Computed values

Crystal & Symmetry & Functional & m$_h$* (ab plane) [m_e] & m*$_h$,∥c [m_e] \\
\hline
NaNi(SO$_4$)$_2$ & P$\bar{3}$, trigonal & r2SCAN+U & 5.5 & 6.5 \\